{"compound": "monoclinic Tl2ThI4Br2", "space_group": "C2/m, #12", "method": "r²SCAN + SOC", "valence-band spin splitting [meV]": 0.00, "VB spin-splitting coefficient α [eV Å]": 0.00, "conduction-band spin splitting [meV]": 0.00, "conduction-band spin-splitting constant α [eV Å]": 0.00}
{"compound": "trigonal LiSrScF6", "space_group": "P-31c, #163", "method": "r²SCAN + SOC", "valence-band spin splitting [meV]": 0.00, "VB spin-splitting coefficient α [eV Å]": 0.00, "conduction-band spin splitting [meV]": 0.00, "conduction-band spin-splitting constant α [eV Å]": 0.00}
{"compound": "monoclinic double perovskite Sr2ScNbO6", "method": "r²SCAN + SOC", "valence-band spin splitting [meV]": 0.00, "VB spin-splitting coefficient α [eV Å]": 0.00, "conduction-band spin splitting [meV]": 0.00, "conduction-band spin-splitting constant α [eV Å]": 0.00}
{"compound": "triclinic CsHg2InBr4", "space_group": "P1, #1", "method": "r²SCAN + SOC", "valence-band spin splitting [meV]": 0.00, "VB spin-splitting coefficient α [eV Å]": 0.06, "conduction-band spin splitting [meV]": 29}
{"compound": "orthorhombic TlCdBr3", "space_group": "Pnma, #62", "method": "r²SCAN + SOC", "valence-band spin splitting [meV]": 0.00, "VB spin-splitting coefficient α [eV Å]": 0.00, "conduction-band spin splitting [meV]": 0.00, "conduction-band spin-splitting constant α [eV Å]": 0.00}
{"compound": "double perovskite Ca2MgWO6", "method": "r²SCAN + SOC", "valence-band spin splitting [meV]": 0.00, "VB spin-splitting coefficient α [eV Å]": 0.00, "conduction-band spin splitting [meV]": 0.00, "conduction-band spin-splitting constant α [eV Å]": 0.00}
{"compound": "monoclinic C8H7O2RbTe", "space_group": "P2_1/c, #14", "method": "r²SCAN + SOC", "valence-band spin splitting [meV]": 0.00, "VB spin-splitting coefficient α [eV Å]": 0.00, "conduction-band spin splitting [meV]": 0.00, "conduction-band spin-splitting constant α [eV Å]": 0.00}
{"compound": "monoclinic C10H22MgO2", "space_group": "C2/c, #15", "method": "r²SCAN + SOC", "valence-band spin splitting [meV]": 0.00, "VB spin-splitting coefficient α [eV Å]": 0.00, "conduction-band spin splitting [meV]": 0.00, "conduction-band spin-splitting constant α [eV Å]": 0.00}
{"compound": "tavorite-type LiAl(PO4)F", "method": "r²SCAN + SOC", "valence-band spin splitting [meV]": 0.00, "VB spin-splitting coefficient α [eV Å]": 0.00, "conduction-band spin splitting [meV]": 0.00, "conduction-band spin-splitting constant α [eV Å]": 0.00}
{"compound": "Sc2Se3", "space_group": "R-3m", "method": "r²SCAN + SOC", "valence-band spin splitting [meV]": 0.00, "VB spin-splitting coefficient α [eV Å]": 0.00, "conduction-band spin splitting [meV]": 0.00, "conduction-band spin-splitting constant α [eV Å]": 0.00}
{"compound": "monoclinic Na4MgTeO6", "space_group": "C2, #5", "method": "r²SCAN + SOC", "valence-band spin splitting [meV]": 13, "conduction-band spin splitting [meV]": 0.00}
{"compound": "NbIrCuGa", "space_group": "F-43m", "method": "r²SCAN + SOC", "valence-band spin splitting [meV]": 0.00, "VB spin-splitting coefficient α [eV Å]": 0.09, "conduction-band spin splitting [meV]": 0.00}